DFT results

When tetragonal CoSbO₄ (I4̄m2, no. 119) (+0.8% biaxial strain in the (100) plane) is calculated with PBEsol (remark: doubtful), the magnetization M is 0.17 μB/atom.
We ran PBEsol on cubic ZnMn (Pm3̄m, no. 221) and found that its density of electronic states g(E) within roughly 0.2 eV on either side of the Fermi level is 0.511 states/eV per atom, its average Fermi velocity is 3.078 10⁵ m/s, its degree of spin polarisation around EF is -49.76 % and its largest local spin magnetic moment μ_spin is 2.798 μB. Experiment gives Mn0.50Zn0.50 (alloy, β1, CsCl type, Pm-3m) an ordered moment of 3.4 μB (for Mn, canted, total Mn moment, neutron diffraction).
We ran PBEsol on orthorhombic Ga₃In₅ (Pmmm, no. 47) and found that its calculated band gap is 0.00 eV.
When monoclinic ZrCe₃O₈ (C2/m, no. 12) (at 10 GPa) is calculated with SevenNet-l3i5 (machine-learned potential), the atomic volume is 12.4 Å³/atom.
When La2FeAlO6 (P4/mmm) is calculated with SevenNet-0 (machine-learned potential), the Hill-averaged shear modulus GH is 92.02 GPa, the isotropic Young's modulus in the Voigt–Reuss–Hill (VRH) scheme is 235.3 GPa, the second-order elastic constant C11 is 299.1 GPa, the second-order elastic constant C12 is 110.0 GPa, the second-order elastic constant C13 is 118.3 GPa and the second-order elastic constant C33 is 304.9 GPa.
When tetragonal GaInN₂ (P4̄m2, no. 115) is calculated with PET-OMat-S (machine-learned potential), the atomic volume is 13.8 Å³/atom.
We ran PBE on trigonal SiC (P3m1, no. 156) and found that its calculated lowest direct bandgap is 2.872 eV. Experiment gives SiC (3C, F-43m) a smallest direct gap of 6.0 eV (298 K).
We ran PBE on Ti2SiGe (Pmmm) and found that its density of electronic states g(E) within roughly 0.2 eV on either side of the Fermi level is 0.606 states/eV per atom and its average Fermi velocity is 3.562 10⁵ m/s.